{"compound": "a-Ga-Zn-O (cation ratio Ga:Zn = 1:1)", "system": "Zn atom (with a share of the trapped electrons; neighbours O at 1.90 and 2.01 Å; nearest metal Zn at 2.38 Å; 1.88 Å from the defect) at an O vacancy (charge 0; the missing O was bonded to 4 Zn; nearest metals Zn at 1.8 Å, Zn at 1.8 Å, Zn at 1.9 Å, Zn at 3.0 Å and Ga at 3.3 Å)", "method": "DFT (r2SCAN)", "remark": "such values missed their lab check; a learned potential made the glass", "quadrupole coupling C_Q of ⁶⁷Zn [MHz]": 41.3, "field-gradient asymmetry η": 0.66}
{"compound": "amorphous mixed oxide of indium, gallium and zinc in the atomic proportions 2:1:1", "system": "O atom (bonded to 1 In, 2 Ga and 1 Zn at 1.89 to 2.36 Å), pristine structure from quench run 8", "method": "HSE06 on r2SCAN geometries", "remark": "such values missed their lab check; a learned potential made the glass", "quadrupole coupling C_Q of ¹⁷O [MHz]": -3.56}